Computed values

[DFT (r2SCAN)] AlNb3C2 in P6_3/mmc: E_surf for the lowest-energy termination of the most easily formed face in the C-rich limit = 2.15 J m-2, work function Φ for the most stable facet and termination at the C-rich limit = 3.95 eV